Simulation summary

clean Mo(110) surface, gain peak (mostly the umbrella of CH3 bonded to two Mo and Pt) in the infrared difference spectrum (after less before, reacting groups only, field normal to the surface, 20 cm-1 line width) of the step Pt(MeCp)Me3 → Pt(MeCp)Me2* + Me*, simulation cell of 1.1 nm² by r2SCAN+rVV10 (remark: such values missed their lab check in r2SCAN+rVV10; other bonds also changed, which the equation doesn't show; the product may have lower forms) => harmonic wavenumber 1184 cm-1
hydroxylated α-cristobalite SiO2(101) (single silanols, 4.9 OH/nm²), reaction O-WF3(OH)2* + H2O → O-WF2(OH)3* + HF (co-reactant's ligand exchange; following O-H* + WF6 → O-WF5* + HF and then O-WF5* + H2O → O-WF4(OH)* + HF and then O-WF4(OH)* + H2O → O-WF3(OH)2* + HF; the grafted W is bonded to one O of the surface), simulation cell of area 1.63 nm² by rev-vdW-DF2//r2SCAN+rVV10 (remark: r2SCAN+rVV10 missed its lab check on barriers; a higher saddle may lie on the way) => ΔE‡ relative to the adsorbed reactants 1.03 eV, TS energy relative to isolated reactants 0.22 eV, activation barrier for the reverse reaction, starting from the adsorbed products 0.44 eV, overall barrier for reaction and desorption, taken as the largest uphill energy difference from any earlier to any later state 1.17 eV
amorphous Ga2O3, O atom (bonded to 3 Ga; 3.22 Å from the defect) at an O vacancy (charge 0; the missing O was bonded to 4 Ga; nearest metals Ga at 1.2 Å, Ga at 1.7 Å, Ga at 2.2 Å, Ga at 2.5 Å and Ga at 3.5 Å) by r2SCAN meta-GGA (remark: not checked against measurements; a learned potential made the glass; with the core hole its sign may differ) => initial-state O 1s core-level binding energy shift relative to the O average in the defect-free film 0.00 eV, initial-state O 1s core-level binding energy shift relative to the same atom in the defect-free structure 0.01 eV
polar tetragonal (P4mm) PbTiO3(001) slab between the (001) faces of two short-circuited gold electrodes, 16 cation planes terminated by TiO2 (bottom) and PbO (top), fcc Au strained to the film's in-plane lattice, abrupt, single domain, up-polarized state reached by spontaneous back-switching from down, planes numbered from the bottom electrode by r2SCAN+rVV10 (remark: not checked against measurements; the electrode is strained by up to 5.7%) => DOS at the Fermi level in cation layer 7 5.7e-06 per eV per cation, DOS at the Fermi level in cation layer 8 4.5e-06 per eV per cation, DOS at the Fermi level in cation layer 9 2.1e-06 per eV per cation, DOS at the Fermi level in cation layer 10 3.6e-05 per eV per cation, DOS at the Fermi level in cation layer 11 4.9e-05 per eV per cation, DOS at the Fermi level in cation layer 12 0.00038 per eV per cation
4H-SiC (space group P63mc), Ga on Si's site next to S on C's site, 4H polytype, charge 0, spin 1/2, on the hexagonal site of C and the hexagonal site of Si, about C1 symmetry, nucleus: S with 3 Si at 2.16 to 2.19 Å and 1 Ga at 2.28 Å, part of the defect, 2.19 Å from the atom with the most spin by r2SCAN on HSE06 geometries (remark: may not be the lowest state of this charge; the cell is far too small for this state; sensitive to the k-mesh) => ³³S NQCC 6.33 MHz, spin density integrated over the atom's Voronoi cell 0.024 electrons
amorphous InGaZnO_x (In/Ga/Zn molar ratio 2/3/1), O atom (bonded to 2 In and 1 Ga; 3.58 Å from the defect) at an O vacancy (charge +2; the missing O was bonded to 1 In, 1 Ga and 1 Zn; nearest metals Zn at 1.7 Å, Ga at 1.9 Å, In at 2.3 Å, Ga at 3.5 Å and Ga at 3.8 Å) by r2SCAN meta-GGA (remark: such values missed their lab check; a learned potential made the glass) => ¹⁷O quadrupole coupling C_Q (eQV_zz/h) 6.44 MHz, electric field gradient asymmetry parameter 0.23
wurtzite gallium nitride (space group P63mc, No. 186), Al substitutional on Ga paired with a Cd substitutional on Ga, charge -1, atom: Cd with 4 N at 2.18 to 2.19 Å, part of the defect by r2SCAN ΔSCF (remark: such values missed their lab check, which had only other elements) => ΔE_B(Cd 3d) relative to Cd_Ga (q = -1) 0.03 eV, Cd 3d initial-state CLS vs. Cd_Ga (q = -1) 0.03 eV, final-state contribution to the Cd 3d core-level shift relative to Cd on the Ga site in charge state -1 0.00 eV
calcium fluoride (CaF2) (space group Fm-3m, No. 225), Y substitutional on Ca paired with a F self-interstitial, ground-state structure at each charge state q by HSE06 hybrid DFT (remark: the supercell may bias an open shell's anisotropy; not checked against measurements) => (+1/0) charge transition level above the VBM at -1.5% hydrostatic volume change 1.382 eV, (+1/0) charge transition level above the VBM at +1.5% hydrostatic volume change 1.431 eV, ε(+1/0) − E_VBM at -2% (001) biaxial strain, lowest-energy orientation 1.299 eV, ε(+1/0) − E_VBM at +2% (001) biaxial strain, lowest-energy orientation 1.336 eV, (+1/0) charge transition level above the VBM at -1% strain under uniaxial stress along [110], most favorable defect orientation 1.410 eV, (+1/0) charge transition level above the VBM at +1% strain under uniaxial stress along [110], most favorable defect orientation 1.412 eV
the aqueous cleavage of the Si-Cl bond of Si(SiH3)3-Cl (a cluster model of silicon after a halogen's etch) by OH⁻, 6 further explicit waters, etchant at 1 mol/L, an alternative to the lowest path found, associative path by LC-ωPBE-D3(BJ)/SMD//B3LYP-D4 (remark: this method missed its lab check; rough, as a constrained structure stands in for a saddle) => effective activation Gibbs energy at 25 °C (maximum rise above the lowest preceding minimum, reactants included) 32.5 kJ mol⁻¹
amorphous InGaZnO4 surface with 6.9 OH groups per nm², band of the Mo-O stretch of O bonded to Ga and Mo (mixed with the Ga-O stretch of O bonded to Ga and Mo; bend of OH bonded to two Zn; one mode per cell) at the reacting site before the step O-MoO2Cl* + H2O → O-MoO2(OH)* + HCl (earlier: MoO2Cl2 binds at O-H and loses Cl as HCl), simulation cell of 1.2 nm² by rev-vdW-DF2 (remark: one small patch, and a learned potential made the glass) => d_avg of the bonds involved in the stretching mode 1.838 Å
aqueous-phase germanium–silicon bond oxidation of GeH(SiH3)(OH)-SiH3 (a model cluster for SiGe) with H2O2 as the oxidant and F⁻ present, 3 more explicit waters, c(etchant) = 1 mol/L, etchant preassembled, oxidation in multiple steps by ωB97M-V/SMD//B3LYP-D4 (remark: this method missed its lab check) => reactant-complex free energy at 25 °C, referenced to the free reactants 8.3 kJ mol⁻¹, ΔG at 25 °C from the separated reactants to the first transition state (Si–O bond formation with hydrogen transfer) 73.3 kJ mol⁻¹, IM1 Gibbs energy minus the sum of the isolated reactant Gibbs energies (bond unbroken, T = 25 °C) 58.8 kJ mol⁻¹, ΔG(separated reactants → TS2) at 25 °C with 2 H transfers in TS2 80.4 kJ mol⁻¹, free energy of the second intermediate with respect to the isolated reactants, bond unbroken, 25 °C 59.1 kJ mol⁻¹, Gibbs energy of the third transition state relative to the separated reactants (Ge-O forms, Ge-Si breaks, O-O breaks and 2 H transfers, 25 °C) 90.1 kJ/mol
HfC (space group Fm-3m), Pt migration by the interstitial mechanism by optB86b-vdW on r2SCAN geometries (remark: not checked against measurements) => barrier to long-range 3D migration 2.62 eV, transition-state solution energy of Pt, highest saddle, vs. elemental bulk Pt 9.60 eV, true interstitial energy above the ground-state configuration on a host lattice site 2.21 eV, diffusion barrier between interstitial sites, excluding paths that rest on a host atom's site 0.42 eV
diamond-cubic germanium, substitutional Al paired with a H interstitial defect, at the measured lattice, charge 0, Cs symmetry, atom: the defect's H, with 1 Ge and 1 Al as neighbours by r2SCAN meta-GGA (remark: the cell may be too small) => valence angle ∠(Ge–H–Al) 150 degrees
amorphous InGaZnO_x (In/Ga/Zn molar ratio 2/1/2), O atom (bonded to 1 In and 3 Zn; 2.96 Å from the defect) at two interstitial H from a split H2 (charge 0; as one H on metal and a hydroxyl; the metals nearest to either H are Zn at 1.6 Å, In at 2.7 Å, In at 2.8 Å, Zn at 2.8 Å and In at 3.1 Å) by r2SCAN meta-GGA (remark: not checked against measurements; a learned potential made the glass; with the core hole its sign may differ) => initial-state O 1s core-level binding energy shift relative to the O average in the defect-free film -0.07 eV, initial-state O 1s core-level binding energy shift relative to the same atom in the defect-free structure -0.55 eV
F-terminated m-HfO2(-111) (18.3 F nm⁻²), ligand transfer F* + TiCl4 → Cl* + TiFCl3, which hands Cl to a top Hf atom (originally bonded to 5 F and 3 O; already with 2 Cl in place of as many F; already 2.8 Å from its original site), cell area 1.31 nm² by HSE06-D3(BJ)//r2SCAN+rVV10 (remark: not checked against measurements; includes a rearrangement after desorption; the starting surface has a lower form; the surface is metastable, as it has a lower form) => product desorption energy -0.15 eV
Al-substituted InAs (F-43m, 3.12% Al occupancy on the In site, 5.6×10²⁰ cm⁻³), periodically repeated neutral impurity, at the pure host's r2SCAN+rVV10 lattice constants, SOC not included by LAK on r2SCAN geometries (remark: the same calculation in HSE06 missed its lab check) => calculated Δ(E_C − E_V) on doping for the host-like band edges 0.024 eV
amorphous InGaZnO_x (In/Ga/Zn molar ratio 3/1/1), O atom (bonded to 2 In and 1 Zn; 2.71 Å from the defect) at an O vacancy holding one H (charge -1; as H on metal; the missing O was bonded to 2 In and 2 Zn; nearest metals Zn at 1.9 Å, In at 2.2 Å, In at 2.3 Å, Zn at 2.3 Å and Zn at 3.0 Å) by r2SCAN meta-GGA (remark: not checked against measurements; a learned potential made the glass; it may ionize in a larger cell; metals trap two of the electrons, and in HSE06 such forms are almost never as stable as charge +1; without the cell's charged background, about 0.2 eV higher per unit of positive charge; with the core hole its sign may differ) => initial-state O 1s core-level binding energy shift relative to the O average in the defect-free film -0.45 eV, initial-state O 1s core-level binding energy shift relative to the same atom in the defect-free structure 0.09 eV
dissociation of adsorbed CH3OH into adsorbed CH2OH and H on PF3-precovered Ir(111) (2.9 PF3 per nm²), A = 1.03 nm² by rev-vdW-DF2 (remark: this method missed its lab check on clean surfaces' barriers; any barrier to entering the layer is left out) => transition-state level on the energy profile, with the gas-phase reactant as zero 0.00 eV
clean, distorted cubic TaN(100) surface, C atom (bonded to 2 H and 2 C; 2.9 Å above the adsorbate-free surface's top heavy atom) of intact adsorbed Ru(EtCp)2, 0.65 nm⁻² coverage by r2SCAN on r2SCAN+rVV10 geometries (remark: the thin slab distorts; the surface is metastable, as it has a lower form; a lower magnetic state wasn't used; partly dissociated, with a bond stretched by over 18%; a bond of the surface opens) => net Bader charge of the carbon atom in the ground state 0.02 e, q_Bader(C) with the core hole (hole charge included) -1.10 e, screening electrons gained by the adsorbate with the core hole (Bader count, which overstates charge transfer) 0.58
supported Sn_3 cluster on bare GaAs(110), putative global minimum, unreacted with the surface by rev-vdW-DF2 (remark: the same calculation in r2SCAN+rVV10 missed its lab check; the flat form isn't level) => island binding energy per atom with respect to well-separated adatoms (> 0 if bound) 0.23 eV, reaction energy for cluster(N) → cluster(N−1) + isolated adatom, all adsorbed 0.34 eV
aluminum (Al) (space group Fm-3m, No. 225), Mn-Ti pair (Mn on Al's site and Ti on Al's site), separated by 4.91 Å in a supercell with 108 lattice sites, nominal site-to-site distance 4.88 Å, 2 host atoms adjacent to both, local moments oppositely aligned by RPBE on rescaled r2SCAN geometries (remark: the same calculation in r2SCAN missed its lab check on indium's pairs in Cu and Ag; may not be converged with the k-mesh) => pair binding energy (positive when binding is favorable) 0.049 eV
reaction Ru(chd)(CO)3* + O* → Ru(CO)3* + cyclo[CH(O)CH2CH2CHCHCH]* on Ru(10-11), chd: 1,3-cyclohexadiene by r2SCAN+rVV10//rev-vdW-DF2 (remark: the same calculation in rev-vdW-DF2 missed its lab check; only an estimate, as no saddle converged) => E_act vs. separately adsorbed reactants 2.30 eV
gaseous OsO2, name: osmium dioxide by binary-encounter-Bethe (BEB) theory on G0W0 levels//ωB97X-D3(BJ) (remark: not checked against measurements) => total electron impact ionisation cross-section at 10 eV 0.00142 Å², total electron impact ionisation cross-section at 12 eV 0.289 Å², total electron impact ionisation cross-section at 15 eV 1.09 Å², total electron impact ionisation cross-section at 20 eV 2.91 Å², total electron impact ionisation cross-section at 30 eV 5.39 Å², total electron impact ionisation cross-section at 50 eV 7.57 Å²
monoclinic zirconia, Ca substitutional on Zr paired with a Si substitutional on Zr, charge -2, C1 symmetry, local vibrational mode: the 2nd highest of 3 by HSE06 at r2SCAN's lattice (remark: its lab check passed, but had no case like this) => harmonic wavenumber 876 cm-1